Computed values

r2SCAN run on amorphous In-Ga-Zn oxide (In:Ga:Zn = 1:2:1), O atom (bonded to 2 Ga and 1 Zn; 3.70 Å from the defect) at interstitial H (charge +1; as a hydroxyl; nearest metals Ga at 2.4 Å, Ga at 2.4 Å, Zn at 2.6 Å, Zn at 2.7 Å and In at 2.8 Å) (remark: such values missed their lab check; a learned potential made the glass) finished: C_Q (e²qQ/h) of ¹⁷O = 5.61 MHz, electric field gradient asymmetry parameter = 0.55
transition-state theory on rev-vdW-DF2//r2SCAN+rVV10 run on SiO2(101) surface in the α-cristobalite phase with a silanol number of 4.9 OH/nm² (single silanols), etch step (*O)SiF(CH3)2 + HCl(g) → *OH + SiClF(CH3)2(g) (HCl breaking the last Si-O back bond), 1.63 nm² supercell (remark: r2SCAN+rVV10 missed its lab check on barriers) finished: log10 of the elementary-step rate per free surface site in s⁻¹ from the gas at p = 1 Torr and T = 25 °C = -12.3, log10 of the elementary-step rate per free surface site in s⁻¹ from the gas at p = 1 Torr and T = 250 °C = -5.9, log10 of the elementary-step rate per free surface site in s⁻¹ from the gas at p = 1 Torr and T = 600 °C = -2.4, log10 of the elementary-step rate constant in s⁻¹ from the adsorbed state at T = 25 °C = -8.3, log10 of the elementary-step rate constant in s⁻¹ from the adsorbed state at T = 250 °C = 0.4, log10 of the elementary-step rate constant in s⁻¹ from the adsorbed state at T = 600 °C = 5.0
r2SCAN run on non-crystalline Ga-Zn oxide of metal composition Ga:Zn = 1:2, O atom (bonded to 1 Ga and 2 Zn; 3.84 Å from the defect) at interstitial H (charge -1; as H on metal; nearest metals Ga at 1.6 Å, Zn at 2.9 Å, Zn at 3.1 Å, Ga at 3.2 Å and Zn at 3.4 Å) (remark: such values missed their lab check; a learned potential made the glass; usually not the lowest form at this charge) finished: C_Q (e²qQ/h) of ¹⁷O = 4.28 MHz, electric field gradient asymmetry parameter = 0.65
DD-r2SCAN run on zinc-blende aluminum arsenide (F-43m, #216), O incorporated on the As sublattice (O_As), net magnetization 0 μB (q = +1), 1 μB (q = 0) finished: (+1/0) level relative to the valence band maximum = 1.48 eV, donor ionization energy (+1/0) = 0.87 eV
G0W0@ωB97X-D3(BJ)//ωB97X-D3(BJ) run on gaseous thd, name: the neutral radical of the 2,2,6,6-tetramethyl-3,5-heptanedionato ligand (remark: not checked against measurements) finished: vertical ionization energy from occupied level 25 (counted from the HOMO, degenerate levels as one) = 20.9 eV, vertical ionization energy from occupied level 26 (counted from the HOMO, degenerate levels as one) = 22.4 eV, vertical ionization energy from occupied level 27 (counted from the HOMO, degenerate levels as one) = 22.8 eV, vertical ionization energy from occupied level 28 (counted from the HOMO, degenerate levels as one) = 23.8 eV, vertical ionization energy from occupied level 29 (counted from the HOMO, degenerate levels as one) = 24.4 eV, vertical ionization energy from occupied level 30 (counted from the HOMO, degenerate levels as one) = 26.0 eV
B3LYP-D4/C-PCM with no outer waters run on [GeOF(OH)]²⁻ anion in water, trigonal pyramidal, S = 0 finished: length of the Ge–F bond = 1.992 Å, Ge–oxo bond length = 1.773 Å, bond length R(Ge–OH) = 1.970 Å
PBEsol on r2SCAN geometries run on Pd on Ir's site in amorphous Ir45Ta55, mean over sites (remark: not checked against measurements; a learned potential made the glass; only 2 sites gave a value) finished: E_sub with μ_Pd and μ_Ir set to the bulk elements = 0.40 eV
r2SCAN+rVV10 run on (10-14)-oriented MgCl2 surface, ligand transfer Cl* + CF3COOH → CF3COO* + HCl, which hands CF3COO to a top Mg atom (originally bonded to 5 Cl), surface unit cell of 1.56 nm² (remark: not checked against measurements) finished: energy of adsorption before the reaction step (negative if bound) = -1.04 eV, reaction energy ΔE = E(separated products) − E(separated reactants) = -0.10 eV, energy of the adsorbed products relative to the separated reactants, before desorption = -0.49 eV, E_des(product) = 0.39 eV, energy of the separated products relative to the separated reactants, in the most stable surface configuration found = -0.23 eV
HSE06 run on α-alumina, Ga incorporated on the Al sublattice complexed with La incorporated on the Al sublattice (Ga_Al–La_Al), charge -1, spin 1/2, about C1 symmetry, nucleus: O with 2 Al at 1.79 to 1.90 Å, 1 Ga at 2.12 Å and 1 La at 2.13 Å, 2.12 Å from the atom with the most spin (remark: this charge is never the stable one) finished: isotropic ¹⁷O hyperfine constant A_iso = -40.3 MHz, ¹⁷O anisotropic hfi parameter (A∥ − a)/2 = -6.85 MHz, ¹⁷O quadrupolar coupling constant C_Q = 3.72 MHz, asymmetry parameter η = 0.66, spin density integrated over the atom's Voronoi cell = 0.046 electrons, PAW-sphere s spin population of the atom = 0.004 electrons
LC-ωPBE-D3(BJ)/SMD//B3LYP-D4 run on Si-Si bond cleavage in Si(SiH3)2(OH)-SiH3 (a cluster model of silicon) by NH3 in aqueous solution, extra explicit H2O: 3, etchant: 1 M, path: second alternative to the lowest found, mechanism: associative (remark: this method missed its lab check; rough, as a constrained structure stands in for a saddle) finished: Gibbs free energy of activation ΔG‡ at 25 °C for the greatest climb from the reactants or any previously reached minimum = 133.0 kJ/mol
binary-encounter-Bethe (BEB) theory on G0W0 levels//ωB97X-D3(BJ) run on gaseous GaMe2(CH2tBu), name: dimethyl(neopentyl)gallium (remark: not checked against measurements) finished: peak position of the electron-impact ionization cross section = 72 eV
HSE06 on r2SCAN geometries run on Pb-doped Si3Ge (P-4m2, 1.04% of Si sites substituted, 3.8×10²⁰ cm⁻³), ordered alloy, charge-neutral dopants repeated periodically, Si_2Ge_2-coordinated site, cell at the pristine-host r2SCAN lattice, site symmetry mm2 (C2v), spin-orbit omitted (remark: not checked against measurements; another form is close in energy, and other methods may prefer it) finished: energy of the conduction valley at 0.33 along Γ→Z above the CBM, undoped host = 0.180 eV, change on doping of the conduction-band valley energy at 0.33 from Γ to Z relative to E_C = -0.003 eV
rev-vdW-DF2 run on SiH3 on the Co/Si-terminated (100) surface of CoSi at an initial PF3 coverage of 4.3 nm⁻², 1.17 nm² surface supercell (remark: this method missed its lab check on clean surfaces) finished: formation energy referenced to gas-phase SiH4 and H2 = -0.92 eV, adsorption energy relative to that on the clean surface (positive = destabilized) = 0.29 eV
DD-RSH-CAM run on zinc-blende cadmium telluride (F-43m, #216), Zr incorporated on the Cd sublattice (Zr_Cd) finished: nearest-neighbor Zr-Te distance (charge state +2) = 2.75 Å, Δr(Zr) from the lattice site, q = +2 = 0.08 Å, nearest-neighbor Zr-Te distance (charge state +1) = 2.82 Å, Δr(Zr) from the lattice site, q = +1 = 0.08 Å, nearest-neighbor Zr-Te distance (charge state 0) = 2.83 Å, Δr(Zr) from the lattice site, q = 0 = 0.04 Å
r2SCAN+rVV10 run on AlN(10-10) with 1 ML NH2 atop surface Al and 1 ML H atop surface N (one per site), band of the antisymmetric deformation of CH3 bonded to Si (6 modes per cell) at the reacting site after the step N-H* + SiMe3(NMe2) → N-SiMe3* + HNMe2, 0.9 nm² supercell (remark: not checked against measurements; the product may have lower forms) finished: IR intensity per cell from the dynamic dipole normal to the surface = 10 km/mol
r2SCAN+rVV10 run on H-terminated Si(111), band of the Ge-H stretch of GeH bonded to three Si (2 modes per cell) at the reacting site before the step H* + H* → H2(g) (at two neighbouring top atoms (Ge-H and Ge-H)), 1.2 nm² supercell finished: harmonic frequency ω of the band's lowest-frequency mode = 2055 cm⁻¹, ω_harm (highest mode of the band) = 2059 cm⁻¹